Q: What does rev-vdW-DF2 give for the band of the skeletal bend at CH bonded to two C and Hf (mixed with the bend of CH bonded to two C and Hf; skeletal bend at HfH bonded to five C, N and O; the higher in wavenumber of 2 such; 2 modes per cell) at the reacting site after the step O-Hf(C5H5)(NMe2)2* → O-HfH(C5H5)(NMe2)* + MeN=CH2 (earlier: HfCp(NMe2)3 binds at O-H and loses NMe2 as HNMe2) on (101) surface of α-cristobalite SiO$_2$ with 4.9 Q³ silanols/nm² (cell area 1.6 nm²) (remark: such values missed their lab check in r2SCAN+rVV10; the product may have lower forms)?
A: The harmonic freq. (intensity-weighted avg.) is 833 cm-1.

Task: estimate the r2SCAN+rVV10 result for the band of the bend of CH bonded to two C (the 3rd highest in wavenumber of 8 such; 2 modes per cell) at the reacting site after the step aniline → NHPh* + H* (aniline dissociates at a bond to H) on bare Cu(111) surface (cell area 0.9 nm²) (remark: such values missed their lab check in r2SCAN+rVV10; the product may have lower forms).
Answer: harmonic freq. (intensity-weighted avg.) 1174 cm-1 and harmonic frequency ω of the deuterated analog (D for H) 863 cm-1

Q: What does r2SCAN+rVV10//rev-vdW-DF2 give for the reaction C2* → 2 C* on Si-terminated tetragonal MoSi2(112) (remark: the same calculation in rev-vdW-DF2 missed its lab check; the surface itself rearranges; a much lower path may exist)?
A: The E$_{TS}$ − E$_{IS}$, with the adsorbed reactant as initial state is 2.12 eV.

Q: What does LAK on r2SCAN geometries give for an O atom (bonded to 1 In, 1 Ga and 1 Zn; 3.33 Å from the defect) at an O vacancy holding two H (charge 0; as two H on metals; the missing O was bonded to 1 In, 1 Ga and 1 Zn; nearest metals Zn at 2.6 Å, In at 2.6 Å, Ga at 2.7 Å, Zn at 2.9 Å and Zn at 3.2 Å) in InGaZnO$_4$ in a low-density amorphous state at 5.53 g/cm³ (remark: such values missed their lab check; a learned potential made the glass)?
A: The ¹⁷O quadrupole coupling constant (C_Q) is 4.99 MHz.

Task: estimate the r2SCAN+rVV10//rev-vdW-DF2 result for an adlayer of NH on Sc/Si-terminated ScSi(010) (axes c < a < b) (1.16 nm² cell) (remark: not checked against measurements; lies above a mixture of thinner and denser layers in rev-vdW-DF2).
Answer: integral formation energy per adsorbate at 6.9 nm⁻², NH$_3$(g)/H$_2$(g) references -0.59 eV and integral formation energy per adsorbate at 12.0 nm⁻², NH$_3$(g)/H$_2$(g) references -0.52 eV

Q: What does ωB97X-D3(BJ) give for gaseous SnCl(OH)3⁺ (doublet, cation of: chlorotrihydroxotin)?
A: The maximum O-Sn-O angle is 111 °.

Task: estimate the r2SCAN+rVV10 result for an unsupported 6-cation-layer HfO$_2$ (001) slab cleaved from the tetragonal P42/nmc phase (indices for (a, b, c) = (3.6, 3.6, 5.2) Å, 1 NH$_3$(ads) per 25 Å² on each side) (remark: not checked against measurements; the film left that phase as it relaxed, and what it became depends on the search).
Answer: mean cation q$_{Bader}$ (cation layer 1 from the surface, two-face average) 2.60 e, mean cation q$_{Bader}$ (cation layer 2 from the surface, two-face average) 2.64 e and mean cation q$_{Bader}$ (cation layer 3 from the surface, two-face average) 2.65 e

Q: What does CCSD(T)-corrected RPA+rSE//r2SCAN+rVV10 give for InMe3 adsorbed on Si(100)-(2×1), with one OH and one H on each dimer, and every OH on the same side of the row (coverage 0.85 × 10¹⁴ cm⁻², molecular state) (remark: not checked against measurements)?
A: The adsorption energy, negative when adsorption is favourable is -0.86 eV.

Task: estimate the r²SCAN result for an O atom (bonded to 1 In, 1 Ga and 2 Zn; 3.44 Å from the defect) at an O vacancy (charge 0; the missing O was bonded to 2 In and 1 Zn; nearest metals In at 1.3 Å, In at 2.2 Å, Zn at 2.8 Å, Ga at 3.2 Å and In at 3.5 Å) in In-Ga-Zn oxide (amorphous, 3:1:1 metal atomic ratio) (remark: such values missed their lab check; a learned potential made the glass; includes a lasting rearrangement of the glass; the sign means little, as η is near 1).
Answer: ¹⁷O quadrupole coupling constant (C_Q) 2.14 MHz and η (EFG) 0.96

Q: What does r2SCAN+rVV10 give for a 180° ferroelectric domain wall lying in the (21$\bar{3}$0) plane of wurtzite MgS (IDB* with kinks 2.5 u.c. apart, migration step = shift of the existing kinks, +3% biaxial strain ⊥ c) (remark: not checked against measurements; small changes of the gap are unreliable)?
A: The computed E$_{gap}$ (of a single domain, on the supercell's k-mesh) is 3.7 eV, the computed E$_{gap}$ (with the walls, on the supercell's k-mesh) is 3.7 eV, the valence-band offset relative to a single domain is 0.04 eV and the ΔE$_{CBM}$ (vs. single domain) is 0.00 eV.

Task: estimate the rev-vdW-DF2//r2SCAN+rVV10 result for an inhibitor layer of pentanenitrile (bound by BuCN → C5H8N* + ½ H2) on bare W(110) surface (1.48 nm² supercell) (remark: r2SCAN+rVV10 missed its lab check on layers' densities and losses).
Answer: reaction energy per molecule for raising the grafting density from 0 to 0.7 nm⁻² -3.03 eV, reaction energy per molecule for raising the grafting density from 0.7 to 1.3 nm⁻² -3.25 eV, reaction energy per molecule for raising the grafting density from 1.3 to 2 nm⁻² -3.25 eV, reaction energy per molecule for raising the grafting density from 2 to 2.7 nm⁻² -2.21 eV and reaction energy per molecule for raising the grafting density from 2.7 to 3.4 nm⁻² -0.24 eV

Q: What does r²SCAN give for C on Si's site next to interstitial H in 4H-SiC [P63mc] (4H polytype, charge +1, on the Si site with 4 C at 1.88 to 1.89 Å) (remark: such values missed their lab check; the frozen core may make Si's shifts 10 to 20% too large)?
A: The average change in silicon 2p binding energy from its perfect-crystal value for 3 atoms 2.9 Å from the defect center (initial-state approximation) is 0.14 eV, the average change in silicon 2p binding energy from its perfect-crystal value for 5 atoms 3.0 Å from the defect center (initial-state approximation) is 0.57 eV and the average change in silicon 2p binding energy from its perfect-crystal value for 3 atoms 3.3 Å from the defect center (initial-state approximation) is 0.56 eV.

Task: estimate the rev-vdW-DF2 result for the band of the Ge-O stretch of OH bonded to Ge (one mode per cell) at the reacting site after the step O-H* + Hf(NEtMe)4 → O-Hf(NEtMe)3* + HNEtMe on Ge(100)-(2×1), with one OH and one H on each dimer, and every OH on the same side of the row (1.3 nm² cell) (remark: not checked against measurements; the product may have lower forms).
Answer: infrared intensity I$_⊥$ (per cell, field perpendicular to the surface plane) 11 km/mol

Q: What does a collision-limit estimate on ωB97M(2)//PBE0-D3(BJ) give for the gas-phase reaction Ga(OiPr) → Ga + OiPr (remark: not checked against measurements)?
A: The upper limit of log10 k∞ (k∞ in s⁻¹) at 200 °C is -29.0, the upper limit of log10 k∞ (k∞ in s⁻¹) at 300 °C is -21.1 and the upper limit of log10 k∞ (k∞ in s⁻¹) at 400 °C is -15.5.

Q: What does TASK give for O-deficient site (V_O) with added S close to the a-HfO$_2$/a-In$_2$O$_3$ interface (0.6 Å from interface 1 on the amorphous In$_2$O$_3$ side) (remark: one site in one model; the glass itself may hold the carrier; includes a wider rearrangement of the stack; the same calculation in HSE06 missed its lab check)?
A: The Fermi level above the amorphous In$_2$O$_3$ VBM at which charge states +2 and 0 have equal formation energy is 0.90 eV.

Q: What does optB88-vdW//r2SCAN+rVV10 give for the reaction O-H* + RuO4 → O-RuO3(OH)* on hydroxylated monoclinic ZrO2(-111), with 4.5 bridging OH per nm² (1.33 nm² cell) (remark: r2SCAN+rVV10 missed its lab check on barriers; includes a rearrangement of the surface)?
A: The activation barrier from the adsorbed state is 0.98 eV.